Calculated properties

Compound	Space group	Theory	Remark	Enthalpy of mixing ΔH$_{mix}$ from the Immm end members Co$_2$Ni$_3$Si$_{10}$ and Ru$_2$Ni$_3$Si$_{10}$ [meV atom⁻¹]
CoRuNi3Si10	Imm2	SCAN	doubtful: it includes the strain energy of another functional's geometry	-1.290